DFT results

BiSbSe3, nanosheet
functional: r2SCAN meta-GGA
remark: doubtful
VBM depth below vacuum: 5.8 eV

ZrSe2, nanosheet
functional: r2SCAN+rVV10
VBM depth below vacuum: 6.0 eV

InSbTe3, sheet, +1.5% biaxial strain in its plane
functional: r2SCAN meta-GGA
remark: doubtful
VBM depth below vacuum: 5.1 eV

BaIn2Te4, nanosheet
functional: DFT-LDA
VBM depth below vacuum: 5.8 eV

BiSbS3, nanosheet, +1.5% uniaxial strain in its plane, at right angles to a shortest lattice vector, other dimensions held
functional: r2SCAN meta-GGA
remark: doubtful
VBM depth below vacuum: 6.3 eV

ordered ZrS0.25Se1.75, nanosheet
functional: HSE06 hybrid DFT
VBM depth below vacuum: 6.2 eV

ordered CrI0.5Br2.5, nanosheet, -2% biaxial strain in its plane
functional: DFT (PBE)
remark: doubtful
VBM depth below vacuum: 5.9 eV

MoS3, nanosheet, +1.5% uniaxial strain along a shortest lattice vector
functional: HSE06 hybrid DFT
remark: doubtful: the cells may differ in a second way, such as a distortion that only some of them made, so their differences needn't come from the stated change
VBM depth below vacuum: 7.1 eV